First-principles data

We ran WC on ordered Ti₀.₆Zr₀.₄N (#166) (remark: doubtful: it includes the strain energy of another functional's geometry) and found that its energy of formation is -2.11 eV per atom. We ran r²SCAN on SnGe8Si (Cm) and found that its energy of formation is 0.03 eV per atom. We ran GGA-PBE on Nb₂W₃ (#69) and found that its energy of formation is -0.05 eV per atom. When LuTiSi₂O₇ (#15) is calculated with SevenNet-l3i5 (machine-learned potential), the energy of formation is -3.00 eV per atom. We ran AM05 on LiPt2CuO6 (R32) (remark: doubtful) and found that its energy of formation is -0.67 eV per atom. When PtSi₅C₅Sn (#156) is calculated with LDA (remark: doubtful: it includes the strain energy of another functional's geometry), the energy of formation is 0.02 eV per atom. We ran GGA-PBE on ScCd₂SbO₆ (#225) and found that its energy of formation is -1.60 eV per atom. When MnP-type iridium monosilicide (#62) is calculated with GGA-PBE (remark: doubtful: it includes the strain energy of another functional's geometry), the energy of formation is -0.65 eV per atom. In the lab, it shows a formation enthalpy of -128 kJ/mol (298 K). We ran PBE+D4 on In₄NPAs₂ (#82) and found that its energy of formation is -0.09 eV per atom. When Na2CaV2O7 (I4/mmm) is calculated with PBE+U, the energy of formation is -2.40 eV per atom. When LiCuH2 (P4/mmm) is calculated with GGA-PBE, the energy of formation is -0.10 eV per atom. When GaAlO₃ (#8) is calculated with r²SCAN (remark: doubtful: it includes the strain energy of another functional's geometry), the energy of formation is -2.72 eV per atom. We ran PBE+rVV10L on TaWO₅ (#38) (remark: doubtful: it includes the strain energy of another functional's geometry) and found that its energy of formation is -2.44 eV per atom. We ran GGA-PBEsol on AuAlSe₂ (#156) and found that its energy of formation is -0.28 eV per atom. When Co₉PtNi₂ (#123) is calculated with GGA-PBEsol, the energy of formation is 0.00 eV per atom. When Ag₅Bi₃Sb₄ (#25) is calculated with GGA-PBEsol, the energy of formation is 0.12 eV per atom. We ran GGA-PBE on L12 MnZn₃ (ferromagnetic) and found that its energy of formation is -0.02 eV per atom. We ran PET-MAD-S 1.6 (machine-learned potential) on indium monobismuthide (#129) (remark: doubtful: it includes the strain energy of another functional's geometry) and found that its energy of formation is 0.00 eV per atom. We ran GGA-PBE on LuVAg (Fmm2) (remark: doubtful: it includes the strain energy of another functional's geometry) and found that its energy of formation is 0.18 eV per atom. We ran r²SCAN on ordered GeS₀.₅Se₀.₅ (#166) and found that its energy of formation is -0.14 eV per atom. When ordered Hf₀.₂₅Zr₀.₇₅Si (#6) is calculated with PET-OMat-S (machine-learned potential), the energy of formation is -0.91 eV per atom. We ran GGA-PBEsol on NiIn2O4 (Fd-3m) and found that its energy of formation is -1.24 eV per atom. When LaNi3In6 (Pmmn) is calculated with GGA-PBE, the energy of formation is -0.31 eV per atom. When TiTaSi2 (Pmm2) is calculated with LDA, the energy of formation is -0.46 eV per atom.